crystal & space group & system & functional & remark & result \\
\hline
gaseous SiH(NMe2)2 & - & name: bis(dimethylamido)hydridosilicon & ωB97M-V//ωB97X-D3(BJ) & - & Si 3p share of the orbital emptied by vertical ionization 46 %; N 2p share of the orbital emptied by vertical ionization 22 %; Si 3s share of the orbital emptied by vertical ionization 14 %; H 1s share of the orbital emptied by vertical ionization 11 %; root-mean-square radius of the orbital emptied by vertical ionization 1.9 Å \\
HF$_2$⁻ attack with Si–N bond breaking at the Si(OH)$_2$-NH site of a Si(OH)$_2$NH(SiH$_2$NH)$_3$ ring cluster representing silicon nitride in aqueous medium & - & 3 extra explicit H2O, [etchant] = 1 M, associative pathway & r2SCAN-D4/SMD//B3LYP-D4 & this method missed its lab check; the change with temperature is unreliable; ωB97M-V's Si-N barriers are far below those from measured etch rates & log10 of the Eyring rate per bond in s⁻¹ (80 °C, 1 mol/L of etchant) 5.2 \\
the aqueous cleavage of the Si-N bond of Si(NH2)3-NHSi(OH)3 (a cluster model of silicon nitride) by HF & - & 3 further explicit waters, etchant at 1 mol/L, associative path & ωB97M-V/C-PCM//B3LYP-D4 & this method missed its lab check; the change with temperature is unreliable; probably overstates the barrier, as another protonated group would leave first; ωB97M-V's Si-N barriers are far below those from measured etch rates & log10 of the Eyring rate per bond in s⁻¹ (80 °C, 1 mol/L of etchant) 6.9 \\
dissociative electron attachment to gas-phase Sb(SiH$_3$)$_2$ producing Sb(SiH$_3$)⁻ and SiH$_3$ & - & - & r2SCAN-D4//ωB97X-D3(BJ) & not checked against measurements & thermochemical threshold energy at 0 K 0.60 eV \\
aqueous-phase hydrolysis of the Si-Ge linkage by water in the Si(GeH$_3$)(OH)$_2$-GeH$_3$ cluster representing SiGe & - & associative mechanism, in pure water, 3 extra water molecules treated explicitly & r2SCAN-D4/SMD//B3LYP-D4 & this method missed its lab check; ωB97M-V's barriers for Ge and SiGe are far above those from measured etch rates & Gibbs energy barrier at 25 °C (largest rise from the reactants or any minimum reached first) 65.4 kJ/mol; log10 of the Eyring rate per bond in s⁻¹ (25 °C, in pure water) 1.3 \\
HCN on the (110) surface of tungsten & - & - & detailed balance with unit sticking on optB88-vdW//rev-vdW-DF2 & the same calculation in rev-vdW-DF2 missed its lab check on binding energies & log10 of the desorption rate constant in s⁻¹ (200 °C) -19.0; log10 of the desorption rate constant in s⁻¹ (300 °C) -12.7; log10 of the desorption rate constant in s⁻¹ (400 °C) -8.3 \\
La-doped HfO$_2$/SiO$_2$ bilayer on the Si(001) substrate & - & model's only O atom bonded to two La, one Hf and one Si in the amorphous SiO2 on the channel's upper face in a stack & PBEsol on HSE06 geometries & atoms' shifts narrowly missed their lab check; one small model of the interface & initial-state O 1s binding-energy shift (relative to the mean line inside the amorphous SiO2 on the channel's upper face) -0.57 eV \\
H$_2$(ads) on Cl-precovered Mo(110) with an Cl areal density of 5.3 × 10^14 cm⁻² & - & simulation cell of 1.12 nm² in the surface plane & rev-vdW-DF2 & - & shortest bond from adsorbate H to surface Mo 1.93 Å; H-H bond length within the adsorbate 0.84 Å \\
reactant complex of the gas-phase oxidative addition MoCp(CO)(NO) + HCl → MoHCpCl(CO)(NO) & - & singlet spin state & ωB97X-D3(BJ) (ωB97X-V for some structures) & - & entropy at 298 K and 1 bar relative to the separated reactants -134.5 J/(mol K) \\
elementary step AlH$_2$Cl* → AlHCl* + H* at the Al/Ni-terminated (110) surface of NiAl & - & - & harmonic transition-state theory on rev-vdW-DF2 & this method missed its lab check on barriers & log10 of the backward rate constant in s⁻¹ (300 °C, per site at unit coverages) 10.5; log10 of the reaction probability per collision from the gas (300 °C) 0.0 \\
pristine aluminum (111) substrate & - & C atom (in C2H6Ga; bonded to 3 H and Ga; one of 2 alike) of reacted GaMe3 (split into C2H6Ga (on Al) and CH3 (on Al)), coverage 0.91 × 10¹⁴ cm⁻² & r2SCAN ΔSCF on r2SCAN+rVV10 geometries & not checked against measurements; other products may be lower & core-level C 1s binding-energy shift (relative to C bonded to 3 H and Ga in gaseous GaMe3, after adding the adsorbate-free surface's work function) -2.10 eV; initial-state part of the C 1s shift (relative to C bonded to 3 H and Ga in gaseous GaMe3, after adding the adsorbate-free surface's work function) 0.31 eV; final-state (screening) part of the C 1s shift (relative to C bonded to 3 H and Ga in gaseous GaMe3, after adding the adsorbate-free surface's work function) -2.41 eV \\
wurtzite-type AlN containing Zr at 6.25% of cation sites and charge-balancing cation vacancies at 2.08% of cation sites & - & (0001) film, +2% epitaxial strain, one Al$_{44}$Zr$_3$N$_{48}$ SQS supercell, single-domain state & r2SCAN+rVV10 & not checked against measurements & elastic constant C11 338 GPa; elastic constant C12 118 GPa; elastic constant C13 110 GPa; elastic constant C33 266 GPa; elastic constant C44 122 GPa \\
intermediate in the aqueous oxidation of the Si-C bond of Si(OSiH3)3-CH3 (a cluster model of a low-k organosilicate) by H2O2 & - & 3 further explicit waters, etchant at 1 mol/L, multistep oxidation; at this point: adduct & ωB97M-V/SMD//B3LYP-D4 & - & Si-C Wiberg bond order (bond to the leaving group) 0.78; intrinsic atomic orbital charge on the central Si 1.75 e; intrinsic atomic orbital charge on the leaving C -0.90 e \\
HfBr$_4$/amorphous SiO$_2$ adsorption system, dried surface with strained, exposed silicon and 1.4 free OH per nm² & - & coverage 0.69 × 10¹⁴ cm⁻², molecular state & r2SCAN+rVV10 & one small patch, and a learned potential made the glass; the surface is metastable, as it has a lower form; at best metastable, as a reacted form is lower in r2SCAN+rVV10 & deformation energy of the surface 0.16 eV; deformation energy of the adsorbate 0.48 eV; interaction energy of the deformed adsorbate and surface -1.84 eV; nonlocal dispersion term of the adsorption energy -0.50 eV; zero-point energy change on adsorption 0.01 eV; highest harmonic wavenumber of the adsorbate 273 cm-1 \\
InGaZnO$_4$ in a low-density amorphous state at 4.75 g/cm³ & - & Zn atom (bonded to 4 O at 1.92 to 2.04 Å), defect-free quenched configuration #4 & r2SCAN with semicore states & such values missed their lab check; a learned potential made the glass & quadrupole coupling C_Q of ⁶⁷Zn 28.9 MHz \\
an isolated pair of neutral La and Ta atoms & - & lowest electronic state found, spin-unrestricted & scalar-relativistic r2SCAN & - & expectation value of S² (0.4 Å apart) 0.00; expectation value of S² (0.45 Å apart) 0.00; expectation value of S² (0.5 Å apart) 0.00; expectation value of S² (0.6 Å apart) 0.00; expectation value of S² (0.7 Å apart) 6.03; expectation value of S² (0.8 Å apart) 0.00 \\
the reaction SiCH3* → CH3* + Si* on Si-terminated PtSi(011) (axes b < a < c) & - & - & RPBE//rev-vdW-DF2 & - & activation barrier from the adsorbed reactant 1.46 eV \\
oxygen vacancy in amorphous Ga–Zn–O (Ga:Zn = 2:1) & - & model 4 (168 atoms/cell), Fermi level at E$_C$, reservoir ½O$_2$ & HISS & a learned potential made the glass; not checked against measurements & formation energy at the most stable site (charge +2) 4.66 eV; formation energy at the most stable site (charge 0) 3.30 eV \\
H⁻ + GeI⁺ ion-pair channel of gas-phase GeHI under electron impact & - & - & PBE0-D3(BJ)//ωB97X-D3(BJ) & not checked against measurements & thermochemical threshold energy at 0 K 9.30 eV \\
a-Ga-Zn-O (cation ratio Ga:Zn = 5:1) & - & O atom (bonded to 2 Ga and 1 Zn; 2.75 Å from the defect) at an O vacancy holding two H (charge 0; as two H on metals; the missing O was bonded to 2 Ga and 2 Zn; nearest metals Zn at 1.8 Å, Ga at 2.0 Å, Ga at 2.1 Å, Zn at 2.3 Å and Ga at 3.3 Å) & r2SCAN & such values missed their lab check; a learned potential made the glass & quadrupole coupling C_Q of ¹⁷O 5.95 MHz; field-gradient asymmetry η 0.45 \\
free-standing (0001) film of 8 cation layers cut from layered hexagonal (P63/mmc) ZnO & - & clean slab, indexed to a 3.4 × 3.4 × 4.4 Å bulk cell & r2SCAN+rVV10 & not checked against measurements & mean bond length in cation layer 1 (counted from the surface, mean of both faces) 2.002 Å; mean bond length in cation layer 2 (counted from the surface, mean of both faces) 2.027 Å; mean bond length in cation layer 3 (counted from the surface, mean of both faces) 2.027 Å; mean bond length in cation layer 4 (counted from the surface, mean of both faces) 2.027 Å \\
the aqueous cleavage of the Si-Si bond of SiH(SiH3)(OH)-SiH3 (a cluster model of silicon) by water (helped by H3PO4) & - & 3 further explicit waters, etchant at 1 mol/L, associative path & ωB97M-V/C-PCM//B3LYP-D4 & this method missed its lab check & Gibbs energy barrier at 25 °C (largest rise from the reactants or any minimum reached first) 108.8 kJ/mol; log10 of the Eyring rate per bond in s⁻¹ (25 °C, 1 mol/L of etchant) -6.3 \\
Ta & Im-3m & free-standing 0.7 nm thick (110) film, 3 atomic layers, with 6.5 N atoms/nm² adsorbed in an ordered layer on the top face, 300 K, current along [001] & RPBE on rescaled r2SCAN geometries & not checked against measurements & ballistic conductance per width (Fermi level shifted by -0.2 eV) 10.2 G₀/nm; ballistic conductance per width (Fermi level shifted by -0.1 eV) 10.0 G₀/nm; ballistic conductance per width (Fermi level shifted by +0.1 eV) 10.0 G₀/nm; ballistic conductance per width (Fermi level shifted by +0.2 eV) 10.3 G₀/nm \\
InP & F-43m, No. 216 & slip by 1/2[1-10] on the (111) plane, shuffle-type slip, both in-plane axes elongated by 2% & HSE06 on r2SCAN geometries & not checked against measurements; the cell has little or no gap & unstable stacking fault energy (relaxed only along the normal) 1113 mJ/m² \\
cubic Y$_2$O$_3$ & Ia-3, No. 206 & vanadium at the yttrium position, 24d site, 6-fold O coordination, mean distance 2.28 Å & r2SCAN with HSE06 band edges & such peaks were too low in GaN; this method missed its lab check on levels & emission peak if radiative (hole capture at charge 0) 1.80 eV \\
clean Si(111)-2×2 with adatoms & - & band of the symmetric C-H stretch of CH3 bonded to Si (one mode per cell) at the reacting site after the step SiH3CH3(g) → SiH2CH3* + H* (at an adatom and the nearest rest atom (bare Si and bare Si)), lateral cell size 1.5 nm² & PBEsol & the product may have lower forms & harmonic wavenumber 2943 cm-1 \\
Ta(NMe2)5 adsorbed on a free monolayer of MoS2 & - & coverage 0.72 per nm², intact & r2SCAN+rVV10 & - & shortest nonbonded distance from adsorbate H to surface S 2.81 Å; largest change in Ta-N bond length on adsorption -0.065 Å; largest change in C-N bond length on adsorption 0.010 Å \\
surface-bound CH$_2$CHCH$_2$ on silicon-terminated NiSi$_2$(111) & - & - & optB88-vdW//rev-vdW-DF2 & the same calculation in rev-vdW-DF2 missed its lab check & formation energy (against CH4(g) and H2(g)) 2.13 eV \\
single CuInP$_2$S$_6$-type layer of CuInP$_2$S$_6$ & - & +2% isotropic in-plane strain, structural relaxation from a polar state, polarization directed upward & r2SCAN+rVV10 & not checked against measurements & lattice constant 6.208 Å; thickness between its outer atomic planes 3.33 Å; out-of-plane 2D polarization (positive upward) 4.380 pC/m; electrostatic potential step (vacuum above minus below) 0.495 V; mean in-plane 2D stress (positive if tensile) 1.76 N/m \\
4-cation-layer rutile (P42/mnm) SnO$_2$(110) slab in vacuum & - & double-sided adsorption, 1 NH$_3$ per side per (2×1) cell of 43 Å² & r2SCAN+rVV10 & not checked against measurements; sensitive to the arrangement of H; the k-mesh can miss a band edge & ionisation energy (mean of both faces) 5.99 eV; electron affinity (mean of both faces) 4.30 eV; calculated band gap (counting any surface states) 1.7 eV \\
gaseous Si(O)Me & - & name: methyloxosilicon & binary-encounter-Bethe (BEB) theory on Hartree-Fock orbitals with an ωB97M-V threshold & not checked against measurements & electron-impact ionization rate coefficient (Maxwellian electrons, kT = 2 eV) 1.8e-16 m³/s; electron-impact ionization rate coefficient (Maxwellian electrons, kT = 3 eV) 1.4e-15 m³/s; electron-impact ionization rate coefficient (Maxwellian electrons, kT = 5 eV) 9.2e-15 m³/s; electron-impact ionization rate coefficient (Maxwellian electrons, kT = 10 eV) 4.9e-14 m³/s \\
amorphous Si$_3$N$_4$ surface with 4.3 NH$_2$ and 4.3 NH groups per nm² & - & N atom (bonded to 2 H and N, and to Si of the surface; donating an H bond to N) of intact adsorbed N2H4, coverage 0.86 × 10¹⁴ cm⁻² & r2SCAN on r2SCAN+rVV10 geometries & one small patch, and a learned potential made the glass; the surface is metastable, as it has a lower form & Bader charge of N (ground state) -0.98 e; Bader charge of N (with the core hole, counting its charge) -1.07 e; adsorbate's gain of Bader electrons with the core hole (which overstates the charge transfer) 0.22 \\